We ran r2SCAN-L on MnPtCu2 in I4/mmm (spins up-up-down) and found that its DOS within ~0.4 eV of EF is 0.432 states/eV per atom, its spin polarisation near the Fermi level is -7.55 %, its highest spin moment of any atom is 3.906 μB and its energy relative to the ferromagnetically initialized state is 73.85 meV per Mn atom.
We ran DFT (LDA) on trigonal Pt5SSe8Te in P3m1 (+2% equibiaxial strain in (0001), other strain components zero) (remark: doubtful) and found that its DOS within ~0.4 eV of EF is 0.322 states/eV per atom.
We ran vdW-DF-cx on hexagonal niobium diselenide (NbSe2) in P63/mmc (under uniaxial strain of +3% in the [1-100] direction, other dimensions fixed) and found that its DOS within ~0.4 eV of EF is 0.650 states/eV per atom.
When Mn3B in Pnma (on the lattice of Mn3C) is calculated with DFT-PBEsol, the DOS within ~0.4 eV of EF is 1.089 states/eV per atom.
When monoclinic AgAu7CuSn2 in Cm is calculated with vdW-DF3-opt2, the DOS within ~0.4 eV of EF is 0.322 states/eV per atom.
We ran TM on In5GaNAs5 in Cm (at 4 GPa) and found that its DOS within ~0.4 eV of EF is 0.106 states/eV per atom.
When monoclinic Ga2Sn4BiAs in C2 is calculated with DFT-HSE06, the DOS within ~0.4 eV of EF is 0.057 states/eV per atom.
We ran SCAN+rVV10 on tetragonal Pt2Si3 in P-4c2 and found that its DOS within ~0.4 eV of EF is 0.374 states/eV per atom.
We ran r2SCAN+D3(BJ) on trigonal TiPt4S4Se6 in P3m1 and found that its DOS within ~0.4 eV of EF is 0.184 states/eV per atom.
When MnCoSn in Cmcm is calculated with DFT-r2SCAN, the DOS within ~0.4 eV of EF is 0.494 states/eV per atom, the spin polarisation near the Fermi level is -29.60 % and the highest spin moment of any atom is 3.817 μB.
We ran MGGAC on IrCo2Ni2Si10 in R3m (at 3 GPa) and found that its DOS within ~0.4 eV of EF is 0.198 states/eV per atom.
When tetragonal Cu9In2Ge in I4/mmm (I4/mmm ordering, 56% unlike pairs) is calculated with SG4 (remark: doubtful), the DOS within ~0.4 eV of EF is 0.278 states/eV per atom.
When MnFe2Si in P4/mmm is calculated with optPBE-vdW, the DOS within ~0.4 eV of EF is 1.100 states/eV per atom, the spin polarisation near the Fermi level is 8.90 % and the highest spin moment of any atom is 2.737 μB.
We ran DFT-r2SCAN on ZrIrAs in P-43m and found that its DOS within ~0.4 eV of EF is 0.517 states/eV per atom and its total-energy difference E − E(ordered F-43m) is 438.4 meV atom⁻¹.
We ran r2SCAN+rVV10 on FeSnPb in Ima2 (spins alternating (110) planes) and found that its DOS within ~0.4 eV of EF is 0.671 states/eV per atom and its highest spin moment of any atom is 2.856 μB.
When orthorhombic niobium carbide (NbC) in Immm is calculated with rev-vdW-DF2, the DOS within ~0.4 eV of EF is 0.367 states/eV per atom.